First-principles data

crystal	space group	system	method	remark	result	lab value
Pd2AuAgSn	P3m1	-	hybrid DFT (HSE06)	-	mean density of states in a window of roughly ±0.2 eV centred on EF 0.351 states/eV per atom	-
CuAs	P-3m1	-	SCAN	-	mean density of states in a window of roughly ±0.2 eV centred on EF 0.364 states/eV per atom; average Fermi velocity 7.783 10⁵ m/s	-
CSi7	Amm2	-	MN15-L	-	mean density of states in a window of roughly ±0.2 eV centred on EF 0.047 states/eV per atom	-
IrRh2Pt	I4/mmm	-	DFT (LDA)	-	mean density of states in a window of roughly ±0.2 eV centred on EF 1.190 states/eV per atom; average Fermi velocity 4.468 10⁵ m/s	-
Cd2AgZn	Pm	-	BEEF-vdW	-	mean density of states in a window of roughly ±0.2 eV centred on EF 0.299 states/eV per atom	-
CaCdAgIn	F-43m	-	MS1	-	mean density of states in a window of roughly ±0.2 eV centred on EF 0.312 states/eV per atom; average Fermi velocity 9.553 10⁵ m/s	-
Zr2CoNi	P2_1/m	biaxial ε∥ = -1%, (001) plane	DFT (PBEsol)	-	mean density of states in a window of roughly ±0.2 eV centred on EF 0.849 states/eV per atom; strain-induced change in total energy 1.703 meV per atom; avg. in-plane stress (+ = tension) -1.653 GPa	-
cubic BaPbO3	Pm-3m	-	DFT (PBEsol)	-	mean density of states in a window of roughly ±0.2 eV centred on EF 0.445 states/eV per atom	-
HfNbC2	P4/mmm	-	DFT (LDA)	-	mean density of states in a window of roughly ±0.2 eV centred on EF 0.293 states/eV per atom; average Fermi velocity 7.128 10⁵ m/s	-
Ti4RuAlC2	P-6m2	-	r2SCAN+SOC	-	mean density of states in a window of roughly ±0.2 eV centred on EF 0.639 states/eV per atom	-
TiCrNiAl	F-43m	-	DFT (LDA)	-	mean density of states in a window of roughly ±0.2 eV centred on EF 1.755 states/eV per atom; average Fermi velocity 1.626 10⁵ m/s; spin polarization around the Fermi energy -52.85 %; maximum local spin moment 2.513 Bohr magnetons	-
PtPdIn	C2/m	+5.4% shear deformation between [010] and [001]	DFT (PBEsol)	-	mean density of states in a window of roughly ±0.2 eV centred on EF 0.339 states/eV per atom; strain-induced change in total energy 9.993 meV per atom; shear component of the stress tensor 3.678 GPa	-
TaVWRu	P4mm	uniaxially strained by -3% along [110]	rVV10	-	mean density of states in a window of roughly ±0.2 eV centred on EF 0.538 states/eV per atom; average Fermi velocity 3.195 10⁵ m/s; strain-induced change in total energy 11.51 meV per atom; tension-positive uniaxial stress -7.692 GPa	-
Ta2Pd	I4/mmm	-	BEEF-vdW	-	mean density of states in a window of roughly ±0.2 eV centred on EF 0.938 states/eV per atom; average Fermi velocity 3.770 10⁵ m/s	-
1T-TiTe2	P-3m1	+3% shear strain between [1-100] and [11-20]	rVV10	-	mean density of states in a window of roughly ±0.2 eV centred on EF 0.520 states/eV per atom; average Fermi velocity 3.710 10⁵ m/s; strain-induced change in total energy 2.037 meV per atom; shear component of the stress tensor 0.817 GPa	-
PtPdGeSi	Pmn21	-	DFT (r2SCAN)	-	mean density of states in a window of roughly ±0.2 eV centred on EF 0.245 states/eV per atom	-
NiRh2	Immm	same cell size and shape as IrRh2	MS2	-	mean density of states in a window of roughly ±0.2 eV centred on EF 1.327 states/eV per atom; average Fermi velocity 2.610 10⁵ m/s; spin polarization around the Fermi energy 6.44 %; maximum local spin moment 1.002 Bohr magnetons	-
LaTiAs	P4/nmm	-	DFT (r2SCAN)	-	mean density of states in a window of roughly ±0.2 eV centred on EF 0.886 states/eV per atom; orientationally averaged unscreened plasma frequency 2.739 eV; Drude plasma frequency for light polarized in the basal plane 3.017 eV; Drude plasma energy ħω_p along the c axis 2.074 eV; direction-averaged resistivity scaling figure of merit (ρ0λ) 22.23 10⁻¹⁶ Ω m²; in-plane ρ0 × λ (⊥ c) 18.59 10⁻¹⁶ Ω m²	-
CuZn3Te4	P-43m	(110) biaxial strain, ε∥ = +2%, ε⊥ = 0	r2SCAN+SOC	-	mean density of states in a window of roughly ±0.2 eV centred on EF 0.508 states/eV per atom	-
Mg2ScPd2	C2/m	-	DFT (PBEsol)	-	mean density of states in a window of roughly ±0.2 eV centred on EF 0.483 states/eV per atom; orientationally averaged unscreened plasma frequency 4.021 eV; direction-averaged resistivity scaling figure of merit (ρ0λ) 16.27 10⁻¹⁶ Ω m²	-
TiAgAl6	P4/mmm	same cell size and shape as TiCuAl6	DFT (r2SCAN)	-	mean density of states in a window of roughly ±0.2 eV centred on EF 0.525 states/eV per atom	-
tau-MnAl	P4/mmm	uniaxially strained by +1% along [100]	DFT (PBEsol)	-	mean density of states in a window of roughly ±0.2 eV centred on EF 0.545 states/eV per atom; average Fermi velocity 4.553 10⁵ m/s; spin polarization around the Fermi energy -40.59 %; maximum local spin moment 2.304 Bohr magnetons; strain-induced change in total energy 0.869 meV per atom; tension-positive uniaxial stress 2.049 GPa	unstrained MnAl (τ, P4/mmm): ordered moment = 1.94 μB (for Mn)
FeNi4Ge3	P4/mmm	-	DFT (r2SCAN)	-	mean density of states in a window of roughly ±0.2 eV centred on EF 0.463 states/eV per atom; spin polarization around the Fermi energy -13.37 %; maximum local spin moment 3.110 Bohr magnetons	-
Si5Ge3Sn2	R3m	at 4 GPa	rVV10	-	mean density of states in a window of roughly ±0.2 eV centred on EF 0.082 states/eV per atom	-
Al3Y	Pm-3m	same cell size and shape as Mg3Y	hybrid DFT (HSE06)	-	mean density of states in a window of roughly ±0.2 eV centred on EF 0.577 states/eV per atom	-
In2B2PSb3	P3m1	-	DFT (r2SCAN)	-	mean density of states in a window of roughly ±0.2 eV centred on EF 0.152 states/eV per atom	-
PdAg3	Pm-3m	-	rMS-RPBEl	doubtful	mean density of states in a window of roughly ±0.2 eV centred on EF 0.275 states/eV per atom	-
SrLaAu2P2	P-3m1	uniaxially strained by -3.6% along [11-20]	DFT (PBEsol)	-	mean density of states in a window of roughly ±0.2 eV centred on EF 0.372 states/eV per atom; strain-induced change in total energy 13.03 meV per atom; tension-positive uniaxial stress -5.189 GPa	-
ScS	P-6m2	-	DFT (r2SCAN)	-	mean density of states in a window of roughly ±0.2 eV centred on EF 1.353 states/eV per atom; average Fermi velocity 2.217 10⁵ m/s; G_VRH 65.55 GPa; VRH Young's modulus 162.1 GPa; elastic tensor component C11 165.5 GPa; elastic tensor component C12 65.97 GPa	-
CaLa2Zn3	P4/mmm	-	HISS	-	mean density of states in a window of roughly ±0.2 eV centred on EF 0.638 states/eV per atom	-
WGe2	I4/mmm	-	WC+SOC	-	mean density of states in a window of roughly ±0.2 eV centred on EF 0.283 states/eV per atom; average Fermi velocity 4.351 10⁵ m/s	-
Nb2PdC	R-3m	-	DFT (PBEsol)	-	mean density of states in a window of roughly ±0.2 eV centred on EF 0.662 states/eV per atom; average Fermi velocity 4.224 10⁵ m/s; G_VRH 78.81 GPa; VRH Young's modulus 211.0 GPa; elastic tensor component C11 355.8 GPa; elastic tensor component C12 154.5 GPa	-